Calculated properties

With a photovoltaic cell's simulation (drift-diffusion, with HSE06's gap and AMSET on r2SCAN's bands), we obtain for Er<sub>2</sub>OS<sub>2</sub> (P2<sub>1</sub>/c) a PCE under a 450 nm laser of 0.00 %.

Calculations on HP-bismuth oxide (P31c) with a photovoltaic cell's simulation (drift-diffusion, with HSE06's gap and AMSET on r2SCAN's bands) yield a PCE under a 450 nm laser of 43.2 %, a fill factor (FF) under a 450 nm laser of 76 %, a short-circuit responsivity under a 450 nm laser of 272 mA/W and an open-circuit voltage (V<sub>OC</sub>) at a laser wavelength of 450 nm of 2.08 V.

With a photovoltaic cell's simulation (drift-diffusion, with HSE06's gap and AMSET on r2SCAN's bands), we obtain for KGe3As3 (Pnma) a PCE under a 450 nm laser of 21.44 %, a fill factor (FF) under a 450 nm laser of 79 %, a short-circuit responsivity under a 450 nm laser of 363 mA/W and an open-circuit voltage (V<sub>OC</sub>) at a laser wavelength of 450 nm of 0.75 V.

With a photovoltaic cell's simulation (drift-diffusion, with HSE06's gap and AMSET on r2SCAN's bands), we obtain for SiAs<sub>4</sub>Se<sub>8</sub> (F-43m) a PCE under a 450 nm laser of 16.1 %, a fill factor (FF) under a 450 nm laser of 75 %, a short-circuit responsivity under a 450 nm laser of 363 mA/W and an open-circuit voltage (V<sub>OC</sub>) at a laser wavelength of 450 nm of 0.59 V.